Calculated properties

Formula	Space group	Case	Method	Result
WCr2	P63/mmc	(10-10) surface, 8.2 Å film	HSE06	DOS near E$_F$ (about ±0.2 eV) 0.589 states/eV per atom
Sc2Ni3Zn	P63/mmc	(10-10) surface, 12.9 Å film	PBEsol	DOS near E$_F$ (about ±0.2 eV) 0.706 states/eV per atom
VRb$_2$F$_2$Cl$_4$(110) slab	C2/m	film thickness 22.4 Å	r2SCAN	E$_{vac}$ − E$_{CBM}$ 5.2 eV
CaNa$_2$P$_2$O$_7$	P-1	-	HISS	computed maximum gap around the Fermi energy 7.893 eV; computed ε(lowest unoccupied) − ε(highest occupied) 7.893 eV